Calculated properties

According to r²SCAN, an O atom (bonded to 2 Ga at 1.77 to 1.78 Å) in amorphous InGaZnO4 of low density (5.53 g/cm³) (defect-free, quenched sample 7) (remark: such values missed their lab check; a learned potential made the glass) has a ¹⁷O quadrupole coupling constant (C_Q) of 5.01 MHz and a quadrupole asymmetry parameter η of 0.82.

At the r²SCAN level, an O atom (bonded to 2 In and 1 Ga; 2.40 Å from the defect) at interstitial H (charge -1; as H on metal; nearest metals In at 1.8 Å, In at 2.0 Å, Ga at 2.8 Å, In at 3.0 Å and Ga at 3.1 Å) in amorphous ternary oxide containing indium and gallium in a mole ratio of 3 to 1 (remark: such values missed their lab check; a learned potential made the glass; usually not the lowest form at this charge) shows a ¹⁷O quadrupole coupling constant (C_Q) of -3.51 MHz and a quadrupole asymmetry parameter η of 0.62.

At the r²SCAN level, an O atom (bonded to 2 In and 1 Ga at 1.83 to 2.16 Å) in In-Ga-Zn oxide (amorphous, 1:1:2 metal atomic ratio) (quenched, defect-free, sample ID 4) (remark: such values missed their lab check; a learned potential made the glass; the sign means little, as η is near 1) shows a ¹⁷O quadrupole coupling constant (C_Q) of -4.29 MHz and a quadrupole asymmetry parameter η of 0.92.

According to r²SCAN, an O atom (bonded to 2 In and 1 Zn; 3.57 Å from the defect) at an O vacancy holding one H (charge +1; as H on metal; the missing O was bonded to 2 In and 2 Zn; nearest metals Zn at 1.9 Å, In at 2.1 Å, In at 2.3 Å, Zn at 2.9 Å and Zn at 3.5 Å) in amorphous ternary oxide containing indium and zinc in a mole ratio of 1 to 2 (remark: such values missed their lab check; a learned potential made the glass) has a ¹⁷O quadrupole coupling constant (C_Q) of 3.69 MHz and a quadrupole asymmetry parameter η of 0.15.

At the LAK on r2SCAN geometries level, an O atom (bonded to 2 Ga and 1 Zn; 2.60 Å from the defect) at an O vacancy holding one H (charge +1; as H on metal; the missing O was bonded to 2 Ga and 2 Zn; nearest metals Ga at 1.8 Å, Zn at 2.0 Å, Ga at 2.5 Å, Zn at 2.7 Å and Zn at 2.9 Å) in amorphous Ga-Zn oxide (Ga:Zn = 1:1) (remark: such values missed their lab check; a learned potential made the glass) shows a ¹⁷O quadrupole coupling constant (C_Q) of 4.67 MHz.

At the LAK on r2SCAN geometries level, an O atom (of a hydroxyl; neighbours Ga at 1.93 Å (which has 4 O), Zn at 2.05 Å (4 O), In at 2.24 Å (6 O); H at 0.980 Å; 0.98 Å from the defect) at interstitial H (charge +1; as a hydroxyl; nearest metals Ga at 2.4 Å, Zn at 2.6 Å, In at 2.7 Å, Ga at 2.8 Å and In at 2.9 Å) in amorphous In-Ga-Zn oxide (In:Ga:Zn = 2:2:1) (remark: such values missed their lab check; a learned potential made the glass) shows a ¹⁷O quadrupole coupling constant (C_Q) of -5.32 MHz and a quadrupole asymmetry parameter η of 0.31.

According to LAK on r2SCAN geometries, an O atom (bonded to 2 In and 1 Ga; 3.90 Å from the defect) at interstitial H (charge +1; as a hydroxyl; nearest metals Ga at 2.4 Å, In at 2.6 Å, Zn at 2.6 Å, Ga at 2.8 Å and In at 3.1 Å) in In-Ga-Zn oxide (amorphous, 3:2:1 metal atomic ratio) (remark: such values missed their lab check; a learned potential made the glass) has a ¹⁷O quadrupole coupling constant (C_Q) of 4.43 MHz.

According to HSE06 on r2SCAN geometries, an O atom (bonded to 2 In and 2 Zn; 3.82 Å from the defect) at interstitial H (charge +1; as a hydroxyl; nearest metals Zn at 2.4 Å, Zn at 2.5 Å, Ga at 2.6 Å, In at 2.7 Å and In at 2.8 Å) in In-Ga-Zn oxide (amorphous, 4:2:3 metal atomic ratio) (remark: such values missed their lab check; a learned potential made the glass) has a ¹⁷O quadrupole coupling constant (C_Q) of 3.16 MHz.

At the r2SCAN with semicore states level, an O atom (bonded to 4 Zn at 1.94 to 2.19 Å) in amorphous Ga-Zn oxide (Ga:Zn = 1:2) (defect-free, quenched sample 2) (remark: such values missed their lab check; a learned potential made the glass; the sign means little, as η is near 1) shows a ¹⁷O quadrupole coupling constant (C_Q) of 2.92 MHz.

According to LAK on r2SCAN geometries, an O atom (bonded to 3 In and 1 Ga; 2.58 Å from the defect) at interstitial H (charge -1; as a hydroxyl; nearest metals In at 2.4 Å, In at 2.5 Å, In at 2.6 Å, Ga at 2.8 Å and In at 3.1 Å) in amorphous ternary oxide containing indium and gallium in a mole ratio of 2 to 1 (remark: such values missed their lab check; a learned potential made the glass; the structure isn't a minimum in HSE06; it may ionize in a larger cell; metals trap two of the electrons, and in HSE06 such forms are almost never as stable as charge +1) has a ¹⁷O quadrupole coupling constant (C_Q) of -2.21 MHz.

At the LAK on r2SCAN geometries level, an O atom (bonded to 1 Ga and 2 Zn; 3.70 Å from the defect) at an O vacancy (charge +2; the missing O was bonded to 1 In and 2 Zn; nearest metals In at 2.1 Å, Zn at 2.3 Å, Zn at 3.0 Å, Ga at 3.3 Å and Zn at 3.4 Å) in amorphous In-Ga-Zn oxide (In:Ga:Zn = 1:3:6) (remark: such values missed their lab check; a learned potential made the glass) shows a ¹⁷O quadrupole coupling constant (C_Q) of 6.12 MHz.

At the r²SCAN level, an O atom (bonded to 3 In and 1 Zn; 3.28 Å from the defect) at an O vacancy (charge 0; the missing O was bonded to 1 Ga and 2 Zn; nearest metals Ga at 1.6 Å, Zn at 1.7 Å, Zn at 1.8 Å, In at 3.0 Å and Ga at 3.4 Å) in amorphous In-Ga-Zn oxide (In:Ga:Zn = 5:1:3) (remark: such values missed their lab check; a learned potential made the glass) shows a ¹⁷O quadrupole coupling constant (C_Q) of 2.59 MHz and a quadrupole asymmetry parameter η of 0.73.

According to HSE06 on r2SCAN geometries, an O atom (bonded to 1 In, 1 Ga and 2 Zn; 2.91 Å from the defect) at an O vacancy (charge 0; the missing O was bonded to 1 Ga and 2 Zn; nearest metals Ga at 1.6 Å, Zn at 1.6 Å, Zn at 2.8 Å, Zn at 3.0 Å and Zn at 3.3 Å) in In-Ga-Zn oxide (amorphous, 2:1:1 metal atomic ratio) (remark: such values missed their lab check; a learned potential made the glass) has a ¹⁷O quadrupole coupling constant (C_Q) of 1.91 MHz.

According to LAK on r2SCAN geometries, an O atom (bonded to 1 In and 3 Zn; 1.83 Å from the defect) at interstitial H (charge -1; as a hydroxyl; nearest metals Zn at 2.3 Å, Zn at 2.4 Å, Zn at 2.4 Å, Zn at 2.5 Å and In at 2.8 Å) in amorphous ternary oxide containing indium and zinc in a mole ratio of 1 to 5 (remark: such values missed their lab check; a learned potential made the glass; it may ionize in a larger cell; metals trap two of the electrons, and in HSE06 such forms are almost never as stable as charge +1) has a ¹⁷O quadrupole coupling constant (C_Q) of 1.82 MHz.

At the r²SCAN level, an O atom (bonded to 3 In and 1 Ga; 3.32 Å from the defect) at an O vacancy (charge +2; the missing O was bonded to 3 In; nearest metals In at 2.6 Å, In at 2.6 Å, In at 2.7 Å, In at 3.1 Å and In at 3.5 Å) in amorphous In-Ga-Zn oxide (In:Ga:Zn = 3:1:1) (remark: such values missed their lab check; a learned potential made the glass) shows a ¹⁷O quadrupole coupling constant (C_Q) of -1.69 MHz and a quadrupole asymmetry parameter η of 0.41.

At the r²SCAN level, an O atom (bonded to 3 Ga; 3.75 Å from the defect) at interstitial H (charge +1; as a hydroxyl; nearest metals Ga at 2.3 Å, Ga at 2.4 Å, Ga at 2.5 Å, Ga at 2.8 Å and Ga at 3.4 Å) in amorphous ternary oxide containing indium and gallium in a mole ratio of 1 to 5 (remark: such values missed their lab check; a learned potential made the glass; includes a lasting rearrangement of the glass) shows a ¹⁷O quadrupole coupling constant (C_Q) of 6.12 MHz and a quadrupole asymmetry parameter η of 0.29.

According to LAK on r2SCAN geometries, an O atom (bonded to 4 Ga; 3.13 Å from the defect) at an O vacancy holding one H (charge -1; as H on metal; the missing O was bonded to 3 Ga; nearest metals Ga at 1.3 Å, Ga at 2.0 Å, Ga at 2.4 Å, Ga at 3.0 Å and Ga at 3.5 Å) in amorphous Ga-Zn oxide (Ga:Zn = 5:1) (remark: such values missed their lab check; a learned potential made the glass; metals trap two of the electrons, and in HSE06 such forms are almost never as stable as charge +1) has a ¹⁷O quadrupole coupling constant (C_Q) of 2.27 MHz.

According to r2SCAN with semicore states, an O atom (bonded to 3 In at 2.03 to 2.14 Å) in amorphous In-Ga-Zn oxide (In:Ga:Zn = 10:1:1) (defect-free, quenched sample 3) (remark: such values missed their lab check; a learned potential made the glass) has a ¹⁷O quadrupole coupling constant (C_Q) of 3.69 MHz.

According to r²SCAN, an O atom (bonded to 4 Zn; 3.16 Å from the defect) at an O vacancy (charge +2; the missing O was bonded to 1 Ga and 2 Zn; nearest metals Zn at 2.3 Å, Zn at 2.6 Å, Zn at 2.7 Å, Zn at 2.7 Å and Ga at 3.1 Å) in amorphous ternary oxide containing gallium and zinc in a mole ratio of 1 to 5 (remark: such values missed their lab check; a learned potential made the glass; includes a lasting rearrangement of the glass) has a ¹⁷O quadrupole coupling constant (C_Q) of -2.63 MHz and a quadrupole asymmetry parameter η of 0.45.

At the LAK on r2SCAN geometries level, an O atom (bonded to 3 Ga at 1.84 to 1.95 Å) in amorphous Ga-Zn oxide (Ga:Zn = 2:1) (defect-free, quenched sample 1) (remark: such values missed their lab check; a learned potential made the glass) shows a ¹⁷O quadrupole coupling constant (C_Q) of 4.59 MHz.

According to r²SCAN, an O atom (bonded to 1 In and 3 Zn at 1.94 to 2.37 Å) in In-Ga-Zn oxide (amorphous, 1:2:1 metal atomic ratio) (quenched, defect-free, sample ID 2) (remark: such values missed their lab check; a learned potential made the glass) has a ¹⁷O quadrupole coupling constant (C_Q) of -2.97 MHz and a quadrupole asymmetry parameter η of 0.41.

At the HSE06 on r2SCAN geometries level, an O atom (bonded to 2 In, 1 Ga and 1 Zn; 2.60 Å from the defect) at an O vacancy (charge 0; the missing O was bonded to 1 In, 1 Ga and 2 Zn; nearest metals Zn at 1.6 Å, Ga at 1.8 Å, Zn at 1.8 Å, In at 2.9 Å and Zn at 3.4 Å) in In-Ga-Zn oxide (amorphous, 2:1:2 metal atomic ratio) (remark: such values missed their lab check; a learned potential made the glass) shows a ¹⁷O quadrupole coupling constant (C_Q) of 1.75 MHz.

According to r²SCAN, an O atom (bonded to 1 In, 1 Ga and 2 Zn at 1.87 to 2.38 Å) in In-Ga-Zn oxide (amorphous, 3:1:2 metal atomic ratio) (quenched, defect-free, sample ID 7) (remark: such values missed their lab check; a learned potential made the glass) has a ¹⁷O quadrupole coupling constant (C_Q) of 2.08 MHz and a quadrupole asymmetry parameter η of 0.88.

At the r²SCAN level, an O atom (bonded to 2 In and 1 Ga; 2.80 Å from the defect) at an O vacancy (charge +2; the missing O was bonded to 4 In; nearest metals In at 2.3 Å, In at 2.3 Å, In at 2.5 Å, In at 2.6 Å and Ga at 3.7 Å) in In-Ga-Zn oxide (amorphous, 4:1:1 metal atomic ratio) (remark: such values missed their lab check; a learned potential made the glass) shows a ¹⁷O quadrupole coupling constant (C_Q) of 4.91 MHz and a quadrupole asymmetry parameter η of 0.32.